Computed values

Within scalar-relativistic LDA, a two-atom system of uncharged H and Rb in free space (lowest electronic state found, relative to the separate atoms) (remark: not checked against measurements) is found to have an interaction potential at an internuclear distance of 0.05 Å of 7143.9 eV, an interaction potential at an internuclear distance of 0.07 Å of 4477.6 eV, an interaction potential at an internuclear distance of 0.1 Å of 2630.1 eV, an interaction potential at an internuclear distance of 0.125 Å of 1834.6 eV, an interaction potential at an internuclear distance of 0.15 Å of 1335.5 eV and an interaction potential at an internuclear distance of 0.2 Å of 769.6 eV.